## Gd<sub>3</sub>Au<sub>3</sub>Bi<sub>4</sub> (space group I-43d), tin incorporated on the bismuth sublattice, substitution level 1/16
PBEsol results
remark: doubtful
M<sub>tot</sub> per cell: 83 μB

## In<sub>2</sub>Ga<sub>2</sub>TeS<sub>3</sub> (space group Fmm2)
r2SCAN results
ΔE<sub>f</sub>: -0.55 eV per atom

## La2Rh3Zn (space group R-3m), neutral Rh vacancy, 24-atom cell, from the pure elements
PET-MAD-S 1.6 (machine-learned potential) results
formation energy E<sub>f</sub>: 1.93 eV

## Hg4ZnSe4Te (space group Imm2)
PET-OMAD-S (machine-learned potential) results
remark: without LO-TO splitting
highest phonon wavenumber at q = 0 (without LO–TO splitting): 191 cm⁻¹

## BaSrSbCl (space group R3m)
HSE06 results
directionally averaged hole effective mass (harmonic mean): 0.624 m_e
Voigt–Reuss–Hill shear modulus: 6.46 GPa
Hill Young's modulus E<sub>H</sub>: 17.63 GPa
c<sub>11</sub>: 40.24 GPa
c<sub>12</sub>: 21.57 GPa
c<sub>13</sub>: 14.22 GPa

## Si<sub>5</sub>C<sub>3</sub> (space group P3m1)
PBEsol results
electronic DOS in a window of about ±0.4 eV centered on the Fermi energy: 0.226 states/eV per atom

## Pd<sub>3</sub>In (space group P6<sub>3</sub>/mmc)
PBEsol results
electronic DOS in a window of about ±0.2 eV centered on the Fermi energy: 0.817 states/eV per atom
Voigt–Reuss–Hill shear modulus: 43.78 GPa
Hill Young's modulus E<sub>H</sub>: 121.1 GPa
c<sub>11</sub>: 227.5 GPa
c<sub>12</sub>: 156.1 GPa
c<sub>13</sub>: 125.9 GPa

## Ta<sub>2</sub>Mo<sub>2</sub>Se<sub>5</sub>Te<sub>3</sub> (space group P1), neutral molybdenum-site vacancy (site 1 of 2), periodic cell with 24 atoms
LDA results
electronic DOS in a window of about ±0.4 eV centered on the Fermi energy: 0.584 states/eV per atom

## Ba<sub>6</sub>IrPtAu<sub>2</sub> (space group R3), neutral gold-site vacancy (site 1 of 2), periodic cell with 30 atoms
PBEsol results
electronic DOS in a window of about ±0.4 eV centered on the Fermi energy: 0.648 states/eV per atom

## Cu<sub>4</sub>Hg<sub>2</sub>PbGeS<sub>6</sub>Se<sub>2</sub> (space group Cm)
MACE-MPA-0 (machine-learned potential) results
V/N: 22.5 Å^3/atom

## Ba<sub>4</sub>In<sub>2</sub>O (space group P2<sub>1</sub>/m), neutral oxygen-site vacancy, 28-atom supercell, referenced to the pure elements
MACE-MPA-0 (machine-learned potential) results
formation energy E<sub>f</sub>: 5.47 eV

## RbGeVCl6 (space group P312), (11-20) surface, 9.8 Å film
r2SCAN results
remark: doubtful: the cell isn't fully relaxed
maximum local spin moment: 1.819 μB